Simulation summary

Q: What does r2SCAN+U+rVV10 give for a (010)-oriented surface of NaCuO<sub>2</sub> (sodium cuprate(III)) [Pmmn]?
A: The surface energy per unit area is 0.34 J/m².

Q: What does r2SCAN+U give for NiZnBa<sub>2</sub>O<sub>5</sub> [Imma]?
A: The first-step weight loss due to O<sub>2</sub> release is 3.3 %.

Task: estimate the DFT-r2SCAN result for BeCoB [Pnma].
Answer: volume per atom 7.4 A^3/atom

Q: What does DFT-r2SCAN give for Nb<sub>2</sub>AgO<sub>6</sub> [Immm]?
A: The shear elastic modulus is 97 GPa and the tensile modulus is 247 GPa.

Task: estimate the DFT-HSE06 result for Ag<sub>2</sub>Ba<sub>5</sub>As<sub>2</sub>S [C2/m].
Answer: calculated VBM–CBM gap 1.12 eV

Q: What does DFT-r2SCAN give for Be<sub>3</sub>PdRh<sub>3</sub> [I4mm]?
A: The shear elastic modulus is 101 GPa and the tensile modulus is 262 GPa.

In the lab, AgCl (Fm-3m) shows a formation enthalpy of -127.07 kJ/mol (298.15 K).
Task: estimate the r2SCAN+rVV10 result for zinc-blende silver chloride.
Answer: ΔE<sub>f</sub> -0.58 eV per atom

Task: estimate the DFT-r2SCAN result for Mo<sub>4</sub>Ti<sub>3</sub>Na<sub>3</sub>Si<sub>4</sub>N<sub>16</sub> [Pm].
Answer: shear elastic modulus 90 GPa and tensile modulus 217 GPa

Q: What does DFT-r2SCAN give for Zr<sub>11</sub>ScN<sub>16</sub> [C2/m]?
A: The shear elastic modulus is 107 GPa and the tensile modulus is 268 GPa.

Q: What does a fit to the RPA's screening (on r2SCAN's bands) give for RbLiO [Pnma]?
A: The screening wave vector is 1.27 Å⁻¹.

Q: What does DFT-r2SCAN give for the C14 Ir<sub>2</sub>Mg (10-11) surface?
A: The surface energy per unit area is 1.93 J/m².

Task: estimate the DFT-HSE06 result for WSnNaRb<sub>4</sub>O<sub>3</sub>F<sub>9</sub> [R3m].
Answer: calculated VBM–CBM gap 5.07 eV